DFT results

* C3N3Cl3 (C2/c): DFT-HSE06 computed minimum direct band gap 5.35 eV, computed fundamental gap including spin–orbit effects 5.22 eV
* TlInHfF6 (P4_2nm): DFT-r2SCAN computed minimum direct band gap 3.95 eV, computed fundamental gap including spin–orbit effects 3.53 eV
* RbKVSeS2 (C2/m): DFT-HSE06 computed minimum direct band gap 2.15 eV, computed fundamental gap including spin–orbit effects 1.99 eV
* K2Sc2UTe6 (C2/m): DFT-HSE06 computed minimum direct band gap 1.65 eV